Simulation summary

substitutional Ni at the Ti site 0.4 Å below the Si/Ti-terminated TiSi(210) surface, lattice constants b < c < a by rev-vdW-DF2 → signed vertical distance of Ni above the clean slab's top atoms -0.68 Å, shift of Ni from its lattice site 0.29 Å, r(Ni–nearest Si) 2.26 Å, r(Ni–nearest Ti) 2.83 Å, Bader charge on Ni -0.33 e, maximum host-atom displacement Δr_max 0.17 Å
Ni in place of one N atom in the top plane of the TiN(100) surface, Ni relaxes off the site by rev-vdW-DF2 → signed vertical distance of Ni above the clean slab's top atoms 0.95 Å, shift of Ni from its lattice site 0.95 Å, r(Ni–nearest Ti) 2.48 Å, Bader charge on Ni -0.94 e, maximum host-atom displacement Δr_max 0.13 Å
Ni incorporated at one Si lattice site in the surface plane of CoSi2(110) with mixed Co–Si termination, Ni displaced from the lattice site after relaxation by rev-vdW-DF2 (remark: metastable, as the impurity lies lower away from the site) → signed vertical distance of Ni above the clean slab's top atoms -1.88 Å, shift of Ni from its lattice site 2.26 Å, r(Ni–nearest Si) 2.38 Å, r(Ni–nearest Co) 2.56 Å, Bader charge on Ni -0.19 e, maximum host-atom displacement Δr_max 0.27 Å